Calculated properties

Compound  Symmetry  System  Method  Remark  Result
gaseous SiH3(Me-amd)  -  name: (N,N'-dimethylacetamidinato)silane  CCSD(T)//ωB97X-D3(BJ)  not checked against measurements; the ion is at best metastable  VDE (anion) 0.68 eV
ScAuSi  #187  r2SCAN-relaxed structure  r2SCAN + Boltzmann transport with a constant mean free path  this method missed its lab check; a component's sign depends on the scattering that is assumed; the bands' parts of the mean Hall coefficient nearly cancel, so unequal scattering could change even its sign  ordinary Hall coefficient R0 at 295 K in a weak field parallel to a (negative for electron-like carriers) -29.8 ×10⁻¹⁰ m³/C; weak-field ordinary Hall constant at 295 K for a c-axis field (positive if hole-like) 64.6 ×10⁻¹⁰ m³/C; orientation-averaged normal Hall coefficient at 295 K (low field, negative for n-type conduction) 1.66 ×10⁻¹⁰ m³/C
amorphous In-Zn-O with In:Zn = 1:2  -  11 O atoms (those within 4 Å of the defect) at interstitial H (charge -1; as H on metal; nearest metals Zn at 1.6 Å, In at 2.0 Å, Zn at 2.3 Å, Zn at 2.8 Å and In at 3.3 Å)  DFT-r2SCAN  not checked against measurements; a learned potential made the glass; usually not the lowest form at this charge; without the cell's charged background, about 0.2 eV higher per unit of positive charge  mean O 1s ΔBE (initial state, same atoms, defective minus defect-free) -0.14 eV
W  Im-3m  free-standing 0.63 nm thick (100) film, 4 atomic layers  RPBE on rescaled r2SCAN geometries  functionals differ widely on its moments  largest atomic moment, m_max 0.00 Bohr magnetons
Si3Ge (P-4m2) with Te on 12.5% of the Ge sites (1.5×10²¹ cm⁻³)  -  ordered alloy, periodic array of neutral dopants, at the undoped r2SCAN lattice, no spin-orbit coupling  LAK on r2SCAN geometries  the same calculation in HSE06 missed its lab check; the Fermi level is uncertain; the sampled k-points may miss some valleys  εF − εv 1.362 eV
2H-WS2  P63/mmc  N on S's site next to a vacancy of S, 2H polytype, at the measured lattice, charge -1, atom: S with 3 W at 2.37 to 2.39 Å, 3.2 Å from the defect  DFT-r2SCAN  -  ground-state q_Bader(S) -0.73 e; Bader charge difference Δq of S (defective minus pristine crystal) -0.04 e
otherwise H-covered Si(001) with a (2×1) reconstruction  -  reaction Si2H6(g) → SiH3* + SiH3* (dissociative adsorption) at the two atoms of one dimer (bare Ge and bare Ge), 2.36 nm² slab cell  ωB97M-V//r2SCAN+rVV10  r2SCAN+rVV10 missed its lab check on barriers  activation energy from the adsorbed state 1.00 eV; TS energy vs. separated reactants 0.46 eV; reverse reaction barrier 2.88 eV; overall activation energy, largest rise from any state to a later one 1.00 eV
elemental silicon  -  point defect Ag_Si, spin magnetic moments of 1 and 2 μB in charge states 0 and -1, respectively  DD-r2SCAN  the spin is unsure; such values missed their lab check  ΔE_rel at q = 0, initial geometry q = -1 0.08 eV; Huang–Rhys S of the final charge state 0 after a vertical transition at the geometry of charge state -1 4.8; accepting-mode phonon energy ħΩ for charge state 0, along the 0/-1 configuration coordinate 16 meV; ΔE_rel at q = -1, initial geometry q = 0 0.12 eV; Huang–Rhys S of the final charge state -1 after a vertical transition at the geometry of charge state 0 6.0; accepting-mode phonon energy ħΩ for charge state -1, along the 0/-1 configuration coordinate 19 meV
amorphous Ga-Zn-O with Ga:Zn = 1:5  -  Zn atom (bonded to 5 O; 3.87 Å from the defect) at interstitial H (charge -1; as a hydroxyl; nearest metals Zn at 2.4 Å, Zn at 2.4 Å, Zn at 2.6 Å, Zn at 2.6 Å and Zn at 3.3 Å)  LAK on r2SCAN geometries  such values missed their lab check; a learned potential made the glass; it may ionize in a larger cell; metals trap two of the electrons, and in HSE06 such forms are almost never as stable as charge +1; includes a lasting rearrangement of the glass  nuclear quadrupole coupling constant C_Q of ⁶⁷Zn 28.9 MHz
(101)-oriented α-cristobalite SiO2 with a single-silanol surface concentration of 4.9 × 10¹⁴ cm⁻²  -  N atom (in C16H41N4Nb; bonded to H, 2 C and Nb; donating an H bond to O; N-C 1.49 Å, N-Nb 2.38 Å) of reacted Nb(NtBu)(NEt2)3 (turned into C16H41N4Nb (with H2 from the slab, on O)), coverage 0.61 × 10¹⁴ cm⁻²  PBEsol ΔSCF on r2SCAN+rVV10 geometries  not checked against measurements; other products may be lower  core-level N 1s binding-energy shift (relative to N bonded to 2 C and Nb in gaseous Nb(NtBu)(NEt2)3) 2.54 eV
reaction Ru(PhEt)* → Ru* + PhEt* on Ru(0001)  -  PhEt: ethylbenzene  harmonic transition-state theory on optB88-vdW//rev-vdW-DF2  the same calculation in rev-vdW-DF2 missed its lab check on barriers; DFT didn't follow the whole path  log10 of the rate constant of the forward reaction in s⁻¹ at 200 °C 2.8; log10 of the rate constant of the forward reaction in s⁻¹ at 300 °C 4.3; log10 of the rate constant of the forward reaction in s⁻¹ at 400 °C 5.4; log10 of the reverse rate constant in s⁻¹ at 300 °C, per site at unit coverages 2.5
elementary step (CH3)3CN* → CH3C(CH2)(CH3)N* + H* on the Si termination of tetragonal MoSi2(112) at 7.3 nm⁻² N precoverage  -  simulation cell of 1.24 nm² in the surface plane  harmonic transition-state theory on optB88-vdW//rev-vdW-DF2  the same calculation in rev-vdW-DF2 missed its lab check on clean surfaces' barriers; the surface itself rearranges; the layer rearranges into a higher form than its reference, and a lower one may exist; the layer has a lower arrangement that the search missed; may include a further rebuilding of the surface; may be too fast, as any rise to the separated fragments isn't counted  log10 of the reverse rate constant in s⁻¹ at 300 °C, per site at unit coverages -8.9
initially clean RuAl(110) after adsorption of 4.0 O atoms per nm²  -  reaction H2O(g) → O(surface) + H2(g), lateral cell area of 1.00 nm²  rev-vdW-DF2//r2SCAN+rVV10  r2SCAN+rVV10 missed its lab check; r2SCAN+rVV10's magnetism here may be an artefact; this coverage is unstable against its neighbours, or a lower structure was missed  mean ΔE_rxn from zero up to this coverage -0.73 eV
organosilicate glass (SiCOH) with CH3/Si = 2/3 (Si27C18O45H54 model)  -  reaction Si-O + H2O → Si-OH + H-O of one molecule with one Si-O bond, single reaction site picked for a low TS: breaking bond 1.61 Å, first shell of attacked Si 4 O, first shell of leaving O 2 Si, angle at leaving atom 133°  rev-vdW-DF2 on r2SCAN+rVV10 geometries  not checked against measurements; the glass is a bond-switching model  encounter complex energy relative to the infinitely separated molecule and glass -0.11 eV
an isolated pair of neutral I and Au atoms  -  lowest electronic state found, relative to the separate atoms  scalar-relativistic ωB97M-V  not checked against measurements  E_int at R = 1.5 Å 36.30 eV; E_int at R = 1.6 Å 22.52 eV; E_int at R = 1.8 Å 7.441 eV; E_int at R = 2 Å 0.957 eV; E_int at R = 2.2 Å -1.635 eV; E_int at R = 2.4 Å -2.448 eV
hydrogenated a-SiCN containing 21 atom % H (Si46N32C26H28 supercell)  -  one Kr atom  transition-state theory on PBE0-D3(BJ) on r2SCAN+rVV10 geometries  not checked against measurements; the glass is a bond-switching model; uncertain by an order of magnitude or more; a real film may be far more permeable  log10 permeability in mol/(m s Pa) at 25 °C (dilute-gas limit, median of 5 cells) -69.4; log10 permeability in mol/(m s Pa) at 200 °C (dilute-gas limit, median of 5 cells) -49.1; log10 permeability in mol/(m s Pa) at 400 °C (dilute-gas limit, median of 5 cells) -38.8
non-crystalline In–Ga–Zn oxide with [In]:[Ga]:[Zn] = 4:1:1  -  O atom (bonded to 3 In and 1 Zn; 3.90 Å from the defect) at an O vacancy holding one H (charge +1; as H on metal; the missing O was bonded to 3 In and 1 Ga; nearest metals In at 2.2 Å, In at 2.2 Å, In at 2.3 Å, Ga at 2.4 Å and In at 3.1 Å)  DFT-r2SCAN  such values missed their lab check; a learned potential made the glass  nuclear quadrupole coupling constant C_Q of ¹⁷O 1.53 MHz; asymmetry parameter η of the electric field gradient tensor 0.40
molecule of O2 occupying an interstice of the amorphous Ga2O3 network  -  mean across sites adjacent to voids  HSE06 (relaxed in HSE06)  a learned potential made the glass; not checked against measurements, and a related check on crystals missed  (2-/0) charge transition level below the CBM 1.05 eV; (1-/0) charge transition level below the CBM 0.92 eV; (2-/1-) charge transition level below the CBM 1.17 eV
clean GaN(10-10)  -  Cl atom (bonded to Ga of the surface) of reacted SiH2Cl2 (split into ClH2Si (on Ga and N) and Cl (on Ga)), coverage 1.01 × 10¹⁴ cm⁻²  r2SCAN+rVV10  other products may be lower  Cl–Ga(surf) bond length 2.20 angstrom; height along the surface normal, measured from the adsorbate-free slab's topmost heavy atom 2.1 angstrom
Os vacancy on the Al-terminated (111) surface of CsCl-type OsAl  -  ideal surface with the energetically preferred termination  DFT-r2SCAN  this method missed its lab check on pure metals' adatoms; may depend on the cell's size; uses lower magnetic states in which it wasn't relaxed; this ideal face wouldn't be stable in equilibrium  Em 2.12 eV
amorphous Al2O3 with 7.2 OH groups/nm²  -  surface O atom (bonded to 3 Al; 3.3 Å below the adsorbate-free surface's top heavy atom) beside intact adsorbed AlMe2(OiPr), coverage 0.90 × 10¹⁴ cm⁻²  r2SCAN+rVV10  one small patch, and a learned potential made the glass; the surface is metastable, as it has a lower form; a bond of the surface opens  length of the shortest oxygen–aluminum bond 1.76 angstrom; distance from O to its farthest bonded Al neighbor 2.14 angstrom
adlayer of NH on the Si-terminated (110) surface of Mo5Si3  -  simulation cell of 1.01 nm² in the surface plane  RPBE//rev-vdW-DF2  not checked against measurements; the surface itself rearranges; at best metastable in rev-vdW-DF2; lies above a mixture of thinner and denser layers in rev-vdW-DF2  average formation energy per adsorbate at a coverage of 17.9 nm⁻², relative to gas-phase NH3 and H2 0.57 eV
Si nitride Si-N bond cleavage by NH2O⁻ (SiF3-NHSiH3 cluster, aqueous phase)  -  extra explicit waters: 3, etchant: 1 M, mechanism: associative  DLPNO-CCSD(T)/CBS//B3LYP-D4 plus ωB97M-V/SMD solvation  this method missed its lab check; in ωB97M-V/SMD it lies below a neighboring minimum, so is no barrier from that side  free energy of the H-transfer transition state TS4 relative to the isolated reactants at 25 °C -24.1 kJ/mol; free energy of the fifth transition state (hydrogen transfer) with respect to the isolated reactants at 25 °C -39.1 kJ/mol
SnO2 (P42/mnm) with Br on 2.08% of the O sites (1.1×10²¹ cm⁻³)  -  periodic array of neutral dopants, at the undoped r2SCAN lattice, site symmetry m, no spin-orbit coupling  DFT-r2SCAN  the same calculation in HSE06 missed its lab check; another form is close in energy, and other methods may prefer it  calculated band gap change of the undoped host at the same electron concentration in a jellium background -0.007 eV; absorption-edge blueshift for the pristine host with as many added electrons and a uniform compensating background 1.483 eV; optical effective mass of the undoped host with the same number of electrons added in a jellium background 0.405 m0; bare plasma frequency ωp of the dopant-free host with equally many electrons in jellium 1.98 eV